According to HSE06, Ni4 Si12 Ti1 Zr1 (space group #12) (remark: doubtful: it includes the strain energy of another functional's geometry) has an enthalpy of mixing ΔH_mix from the Immm end members TiNi2Si6 and ZrNi2Si6 of 10.24 meV per atom.